Calculated properties

(0001)-oriented tin disulfide surface [R-3m], terminated by S over Sn by r2SCAN+rVV10 => E_surf 0.14 J/m^2
(100)-oriented V3Co20B6 surface [Fm-3m], terminated by a half-occupied layer of V over B by DFT (r2SCAN) => E_surf 2.95 J/m^2
(001)-oriented YCoSn surface [Pnma], terminated by Y over Sn by DFT (r2SCAN) => E_surf 1.56 J/m^2
(110)-oriented sodium hydride surface [Fm-3m], terminated by a half-occupied layer of NaH over NaH by DFT (r2SCAN) => E_surf 0.41 J/m^2